DFT results

Within r2SCAN on HSE06 geometries, Be(Si)-Mg(Si) in 4H-SiC [P63mc, #186] (4H polytype, charge -1, spin 1/2, on the hexagonal site of Si and the hexagonal site of Si, about C1 symmetry, nucleus: C with 3 Si at 1.85 to 1.87 Å and 1 Mg at 2.17 Å, with the most spin) (remark: may be spin-contaminated; in a test radical the isotropic part was over 25% off the all-electron value) is found to have a ¹³C Fermi contact term a of 75.0 MHz and an anisotropic ¹³C HFC A_aniso (A∥ = A_iso + 2A_aniso) of 47.3 MHz.
Within harmonic transition-state theory on RPBE//rev-vdW-DF2, the surface reaction CH3CH2I(ads) → CH2CH2I(ads) + H(ads) on Cp-covered Mo(110) (2.3 Cp nm⁻²) (1.75 nm² cell) (remark: an adsorbed state may be short-lived; the saddle is mainly another motion than the bond's breaking; further bonds break past the saddle) is found to have a log10(k_rev/s⁻¹) at 300 °C, per site at unit coverages of 13.0.
Within r2SCAN+rVV10, the reaction Si-CH3 + CH3OH → Si-OCH3 + CH4 of one molecule with one Si-CH3 bond in Si22C22O33H66 model of organosilicate glass (SiCOH) with a methyl-to-silicon ratio of 1 (at one 1.84 Å bond picked for a low transition state, with the attacked Si bonded to 3 O and 1 C, and the leaving C to 3 H and 1 Si at angles of 111°, 111° and 112° to the bond) (remark: this method missed its lab check on reaction energies; the glass is a bond-switching model) is found to have a Gibbs energy of reaction Δ_rG (25 °C, by-product as a free gas, all partial pressures 1 bar) of -1.13 eV, a Gibbs energy of reaction Δ_rG (400 °C, by-product as a free gas, all partial pressures 1 bar) of -1.01 eV and a Gibbs energy of reaction Δ_rG (900 °C, by-product as a free gas, all partial pressures 1 bar) of -0.83 eV.
Within hybrid DFT (HSE06), polar orthorhombic (Pca21) Hf0.5Zr0.5O2 with Mg on 6.25% of the cation sites and Ta on 12.5% of the cation sites (stress-free, one quasi-random Hf13Zr13Ta4Mg2O64 cell) (remark: not checked against measurements) is found to have a mean high-frequency relative permittivity of 4.56.
Within DFT (PBEsol), the step along [1-210] (that of faces tilted towards (10-10)) on the (10-11) surface of Co [P63/mmc] (unreconstructed, terrace ending in a close pair of planes, one layer high, from the vicinal (40-43) surface with terraces 17.0 Å wide, second lowest-energy edge termination in PBEsol, whose least coordinated atom is Co with 6 neighbours) (remark: the same calculation in r2SCAN+rVV10 missed its lab check; depends on the convention for the terraces' area, here their perpendicular projection) is found to have a step energy per repeat unit along the edge of 497 meV and a ledge energy per unit length of 202.3 meV/Å.
Within HSE06 on r2SCAN geometries, 4H-SiC (P63mc) doped with selenium to 3.0×10²¹ cm⁻³ (6.25% of the carbon sites) (periodic array of neutral dopants, site beside 4 Si (hexagonal), at the undoped r2SCAN lattice, site symmetry 3m, no spin-orbit coupling) (remark: not checked against measurements; the structure may be peculiar to so small a cell; another form is close in energy, and other methods may prefer it) is found to have a computed bandgap from the top of the filled bands to the bottom of the empty bands in the doped cell, on the sampled k-mesh of 0.901 eV.
an Al3-coordinated Se that takes the place of an N dangling-bond atom near the interface of Al2O3 deposited on Al0.25Ga0.75N(0001) (1.3 Å into the Al0.25Ga0.75N from interface 2, the N face, (000-1), of Al0.25Ga0.75N against Al2O3) was studied in HISS (remark: one site in one model; shallow levels aren't counted; the carrier is trapped on other atoms nearby), where its most stable defect charge state with the Fermi energy at the valence-band maximum of Al0.25Ga0.75N equals 1 e and its q(E_F = E_CBM), Al0.25Ga0.75N equals 0.00 e.
The removal of one surface atom as Ti(g) on C54-TiSi2(001), restructured from the clean surface, after adsorbing 11.5 F per nm² (1.57 nm² cell) was studied in RPBE//r2SCAN+rVV10 (remark: not checked against measurements; a rebuilt layer, which a real surface needn't reach; an upper bound), where its energy required for removal at the least strongly held site found, any ligands being taken from the surface equals 6.61 eV.
the Si3H8* → SiH3SiH2* + SiH3* step on a mixed Co/Si-terminated CoSi(100) slab carrying 1.3 co-adsorbed iPr-amd per nm² (1.56 nm² cell, iPr-amd: N,N'-diisopropylacetamidinate) was studied in optB88-vdW//rev-vdW-DF2 (remark: the same calculation in rev-vdW-DF2 missed its lab check on clean surfaces' barriers; an adsorbate has partly split; an adsorbed state may be short-lived; it may split as it lands), where its transition-state energy relative to the adsorbed reactant equals 0.37 eV.
SiH2I2(ads) → SiHI2(ads) + H(ads) on Si-terminated tetragonal MoSi2(112), C6H6-precovered at 1.8 nm⁻² (1.65 nm² cell) was studied in harmonic transition-state theory on RPBE//rev-vdW-DF2, where its log10 of the unblocked reaction probability per gas-surface encounter at 300 °C (no blocking by the layer) equals -11.4.
Within HSE06 on r2SCAN geometries, an O atom (bonded to 1 Ga and 3 Zn; 3.40 Å from the defect) at an O vacancy (charge 0; the missing O was bonded to 1 Ga and 3 Zn; nearest metals Zn at 1.5 Å, Ga at 1.7 Å, Zn at 2.2 Å, Zn at 2.2 Å and Zn at 3.3 Å) in amorphous ternary oxide containing gallium and zinc in a mole ratio of 1 to 2 (remark: such values missed their lab check; a learned potential made the glass) is found to have a ¹⁷O quadrupole coupling constant (C_Q) of 3.59 MHz.
Within DD-r2SCAN, As(Si)-C(Si) in quartz (SiO2) [P3221, #154] (in its lowest form at each charge) (remark: not checked against measurements) is found to have a relaxation volume of the defect with charge +1, electron chemical potential at the VBM of -22.3 Å^3, a relaxation volume in charge state +1 with the Fermi level at the conduction band minimum of -1.6 Å^3, a sensitivity of the defect formation energy to biaxial tensile strain in the (001) plane, charge state +1, electron chemical potential at the VBM of 105 meV/%, a lowest slope of formation energy vs. tensile strain among defect orientations, uniaxial stress along [100], charge +1, Fermi level at the valence band maximum of 25 meV/% and a maximum strain derivative of the defect formation energy over orientations, uniaxial tension along [100], charge state +1, Fermi level at the VBM of 82 meV/%.
the gas-phase reaction CoCp2 + SiF(OSiH3)3 → CoCpF + Si(OSiH3)3(cyclo[CHCHCHCHCH]) (second reactant: a molecular model of a fluoride; surface modeled: silica) was studied in PBE0-D3(BJ)//ωB97X-D3(BJ) (remark: not checked against measurements; the saddle lies below the separated products; spin-contaminated), where its activation enthalpy at 298 K relative to the separated reactants on the doublet surface equals 155.9 kJ/mol.
Within LC-ωPBE-D3(BJ)/SMD//B3LYP-D4, the conversion of H2O and Al(OH)2(NH2)(H2O) to NH3 and Al(OH)3(H2O) in an aqueous medium (undissociated molecules at 1 mol/L in pure water, no explicit solvent) (remark: checked against only a few measurements) is found to have a reaction Gibbs energy Δ_rG at 25 °C of 30.5 kJ/mol.
Within r2SCAN+rVV10, MoCl5 on aminated monoclinic-phase HfO2(001), 3.8 μ₂-NH2 and 3.8 μ₂-OH per nm² (coverage 0.95 per nm², intact) (remark: partly dissociated, with a bond stretched by over 18%; the surface is metastable, as it has a lower form) is found to have a closest bonding distance of adsorbate Cl to surface Hf of 2.65 Å, a closest bonding distance of adsorbate Mo to surface N of 2.30 Å, a closest bonding distance of adsorbate Mo to surface O of 1.94 Å, a smallest H-acceptor separation among surface-donated O-H···Cl hydrogen bonds of 2.34 Å and a largest change in molybdenum-chlorine bond length on adsorption of 0.431 Å.
a shorted capacitor of polar (Pca21) ZrO2 (001) between Mo(110) electrodes (8 cation planes thick, bcc Mo strained to fit the film, abrupt single-domain model, polarization counted from cubic fluorite, with 1/2 O removed for each outermost cation at its top interface, polarized toward the top interface) was studied in RPBE on r2SCAN+rVV10 geometries (remark: not checked against measurements), where its Φ_n(top interface) − Φ_n(stoichiometric top interface) equals -0.32 eV.